Computed values

At the B3LYP-D4/C-PCM with no outer waters level, aqueous [Ti(C2O4)3]²⁻ (distorted octahedral, singlet, ligand bound by 6 carboxyl O; ligand, in any protonation state: oxalate) shows a zero-point energy (ZPE) of 209.0 kJ/mol and a number of atoms coordinated to Ti of 6.

At the B3LYP-D4/C-PCM with no outer waters level, [Pt(C2O4)2]²⁻(aq) (square planar, singlet, ligand bound by 4 carboxyl O; ligand, in any protonation state: oxalate) shows a zero-point energy (ZPE) of 140.5 kJ/mol and a number of atoms coordinated to Pt of 4.